1. Σ59 (7-13)[11-2] symmetric tilt grain boundary in fcc Cu: DFT-r2SCAN shortest Cu-Cu distance 2.24 Å